Relaxed structures from a DFT study of the reaction Nb(CH3)3Cl2* → Nb(CH3)2Cl2* + CH3* on Si-terminated NbSi2(10-12) precovered with 3.3 N(CH3)2 per nm²

They can include metastable forms and reference structures, such as a clean host or a free molecule. Learned potentials proposed many of the starting structures, and made any amorphous part.

A slab (C10H30N5Nb27Si60), relaxed in rev-vdW-DF2 with the first 45 atoms held:
132
Lattice="14.3393 0 0 -4.658 10.7008 0 0 0 25" pbc="T T F"
Si 10.837 1.617 6
Si 6.56 2.243 6.037
Si -0.275 5.184 6
Si 9.787 5.81 6.037
Si 2.952 8.751 6
Si -1.325 9.377 6.037
Si 13.782 0.504 6.487
Si 2.67 4.071 6.487
Si 5.897 7.638 6.487
Nb 8.364 0.541 6.881
Si 4.105 1.081 6.863
Nb 11.592 4.108 6.881
Si 7.332 4.648 6.863
Nb 0.479 7.674 6.881
Si 10.559 8.215 6.863
Nb 0.284 2.986 7.313
Nb 3.511 6.553 7.313
Nb 6.738 10.12 7.313
Nb 1.702 0.082 7.744
Nb 4.929 3.648 7.744
Nb 8.156 7.215 7.744
Si 9.119 3.031 7.763
Si -1.993 6.598 7.763
Si 1.234 10.165 7.763
Si 12.238 1.901 8.138
Si 1.126 5.468 8.138
Si 4.353 9.035 8.138
Si 6.803 2.023 8.588
Si 2.526 2.649 8.626
Si 10.03 5.59 8.588
Si 5.753 6.216 8.626
Si -1.082 9.157 8.588
Si 8.981 9.783 8.626
Si 9.748 0.911 9.076
Si -1.364 4.478 9.076
Si 1.863 8.045 9.076
Nb 4.331 0.947 9.47
Si 0.071 1.487 9.451
Nb 7.558 4.514 9.47
Si 3.298 5.054 9.451
Nb 10.785 8.081 9.47
Si 6.525 8.621 9.451
Nb 10.589 3.393 9.901
Nb -0.523 6.96 9.901
Nb 2.704 10.526 9.901
Nb 12.004 0.498 10.294
Si 5.098 3.433 10.316
Nb 0.905 4.064 10.3
Si 8.31 6.987 10.312
Nb 4.128 7.633 10.316
Si -2.8 10.562 10.338
Si 8.223 2.299 10.71
Si 11.442 5.867 10.697
Si 0.315 9.439 10.724
Si 12.84 3.082 11.178
Si 5.975 5.987 11.222
Si 1.713 6.622 11.188
Si 9.18 9.577 11.215
Si 4.973 10.256 11.152
Si 2.684 2.413 11.294
Si 5.686 1.325 11.746
Si 8.932 4.908 11.704
Si -2.145 8.473 11.73
Nb 0.272 1.393 12.033
Nb 3.523 4.953 12.027
Nb 6.776 8.507 12.03
Si 10.454 1.872 12.212
Si -0.704 5.448 12.179
Si 2.634 8.957 12.154
Nb 6.584 3.769 12.403
Nb 9.781 7.365 12.405
Nb 3.366 0.196 12.455
Nb 11.192 4.415 12.802
Si 12.269 0.263 12.884
Nb 7.954 0.866 12.881
Si 1.103 3.925 12.905
Si 4.424 7.28 12.93
Nb 0.127 7.924 12.916
Si 4.202 2.744 13.169
Si 7.41 6.202 13.212
Si -3.766 9.797 13.183
Si -2.32 6.775 13.533
Si 4.892 9.558 13.454
Si 1.081 10.249 13.462
Si 8.911 3.303 13.574
Si 12.863 2.618 13.79
Si 1.999 6.313 13.867
N 3.679 1.668 14.559
H 1.569 1.939 14.595
N -1.226 7.381 14.861
N 4.341 10.561 14.854
H 10.642 1.206 14.987
H -1.896 9.388 15.038
H 5.733 1.533 15.147
H 3.891 4.516 15.1
H -0.587 5.378 15.231
H 2.827 9.126 15.243
C 2.41 1.838 15.287
H 14.084 0.455 15.35
N 12.964 2.236 15.504
N 2.529 6.062 15.532
C 9.927 0.691 15.638
C 4.728 1.516 15.593
C -1.634 8.537 15.68
C -0.963 6.251 15.783
C 3.459 9.839 15.788
H 2.239 0.944 15.912
H 2.436 2.725 15.947
C 3.651 5.223 15.905
H 11.706 3.851 15.983
H 4.594 0.562 16.132
C 13.598 1.083 16.111
H 4.565 5.826 16.09
H 9.348 1.445 16.199
H 4.661 2.345 16.321
H -1.895 5.971 16.304
H 1.456 7.71 16.292
H -2.505 8.285 16.315
H -0.793 8.836 16.33
H 2.81 10.554 16.322
H 10.487 0.065 16.358
C 12.298 3.073 16.487
H -0.228 6.546 16.539
H 4.068 9.291 16.53
H 12.855 0.457 16.643
C 2.15 6.929 16.632
H 3.427 4.656 16.83
H 0.021 1.391 16.854
H 11.612 2.472 17.114
H 3.041 7.423 17.063
H -1.313 3.558 17.167
H 1.675 6.356 17.453
